Simulation summary

| compound | symmetry | system | theory | remark | specific surface energy [J/m^2] |
|---|---|---|---|---|---|
| ferroelectric sodium nitrite | - | (100) slab, 5.3 Å film | PET-OMat-S+D3(BJ) (machine-learned potential) | - | 0.35 |
| orthorhombic platinum silicide | - | (100) slab, 11.2 Å film | DFT (PBE) | doubtful: it includes the strain energy of another functional's geometry | 1.51 |
| Ga2Ge2O7 | No. 15 | (001) slab, 4.6 Å film | SevenNet-l3i5 (machine-learned potential) | - | 0.91 |
| B3N2As | No. 44 | (100) slab, 8.6 Å film | MACE-MPA-0 (machine-learned potential) | - | 0.00 |